Task: estimate the r²SCAN result for Al4NP2As [R3m] (remark: doubtful: the gap is so narrow that the bands may be inverted).
Answer: directionally averaged hole effective mass (harmonic mean) 0.324 m₀

Task: estimate the r²SCAN result for trigonal Hg$_{2}$Mg$_{4}$SeTe$_{5}$ [P3m1] (remark: doubtful: the gap is so narrow that the bands may be inverted).
Answer: directionally averaged hole effective mass (harmonic mean) 0.245 m₀

Task: estimate the optB88-vdW result for monoclinic LiScCl$_{4}$ [P2/m] (remark: doubtful).
Answer: directionally averaged hole effective mass (harmonic mean) 1.589 m₀

Q: What does OFR2 give for tetragonal BeAl$_{2}$SiN$_{4}$ [I$\bar{4}$2m] (remark: doubtful)?
A: The directionally averaged hole effective mass (harmonic mean) is 0.706 m₀.

Q: What does TM give for tetragonal LiNaGa$_{2}$S$_{4}$ [I$\bar{4}$]?
A: The directionally averaged hole effective mass (harmonic mean) is 0.721 m₀.

Q: What does r²SCAN give for monoclinic SrCaMg$_{4}$P$_{2}$As$_{2}$ [Cm]?
A: The directionally averaged hole effective mass (harmonic mean) is 0.340 m₀, the frequency of the highest optical mode at Γ in the computed cell is 344.0 1/cm and the enthalpy of mixing ΔH$_{mix}$ from the P3m1 end members CaMg$_{2}$PAs and SrMg$_{2}$PAs is 5.645 meV atom⁻¹.

Q: What does GGA-PBEsol give for orthorhombic Ba$_{2}$PbV$_{6}$O$_{18}$ [C222] (remark: doubtful)?
A: The directionally averaged hole effective mass (harmonic mean) is 3.664 m₀.

Q: What does HLE17 give for monoclinic Cs$_{2}$YSbTe$_{4}$ [P2/m]?
A: The directionally averaged hole effective mass (harmonic mean) is 0.476 m₀.